Q: What does EV93 give for trigonal Yb6O6Se2S in No. 162 (remark: 4f levels left out)?
A: The theoretical band gap is 2.95 eV.

Task: estimate the DFT (PBEsol) result for a (100) slab of tetragonal UIrSi3 in No. 107 (thickness t = 4.1 Å).
Answer: mean distance to the nearest neighbour 2.502 Å, distance between the film's outermost nuclei 2.576 Å and shortest distance between two atoms 2.376 Å

Q: What does r2SCAN meta-GGA give for Hf substituting for Zr in Ti3Zr2C2N3 in C2/m (25% Hf)?
A: The lattice constant a is 10.41 Å, the lattice constant b is 3.138 Å, the lattice constant c is 7.672 Å, the mean distance from the doped site to its 6 nearest neighbours is 2.231 Å and the change in volume per atom is -0.517 %.

Task: estimate the HSE06 hybrid DFT result for a (010) slab of monoclinic GaAlBAs3 in No. 8 (thickness t = 5.6 Å).
Answer: mean distance to the nearest neighbour 2.197 Å, distance between the film's outermost nuclei 4.295 Å and shortest distance between two atoms 2.027 Å

Q: What does r2SCAN+D3(BJ) give for a two-dimensional structure of monoclinic GeSSe in No. 14 (2-layer)?
A: The cleavage energy is 0.26 J/m².

Q: What does r2SCAN meta-GGA give for Cs_Sr in hexagonal SrAgP in No. 194 (1/18 substitution)?
A: The lattice constant a is 4.399 Å, the lattice constant c is 8.471 Å, the mean distance from the doped site to its 12 nearest neighbours is 3.423 Å and the change in volume per atom is 1.458 %.

Task: estimate the DFT (PBEsol) result for EuMoO4 in I41/a.
Answer: net magnetic moment 1.17 μB per atom

Task: estimate the DFT (PBEsol) result for Fe substituting for Pt (site 1 of 2) in CoPt3Ni4 in P4/mmm (16.7% Fe).
Answer: lattice constant a 2.620 Å, lattice constant c 14.07 Å, mean distance from the doped site to its 12 nearest neighbours 2.571 Å and change in volume per atom -1.799 %

Q: What does r2SCAN meta-GGA give for a (100) slab of tetragonal GeSiC in No. 119 (thickness t = 5.0 Å)?
A: The work function is 5.11 eV.

Q: What does HISS give for a (100) slab of orthorhombic Mg2CdS2Se in No. 36 (thickness t = 18.5 Å)?
A: The ionization potential is 7.15 eV.

Task: estimate the r2SCAN meta-GGA result for monoclinic Ca2PdRh3Ge2P2 in No. 5.
Answer: formation energy -0.93 eV per atom

Q: What does r2SCAN meta-GGA give for orthorhombic ordered Mg0.75Zn0.125Cd0.125Pt in No. 65?
A: The formation energy is -0.82 eV per atom.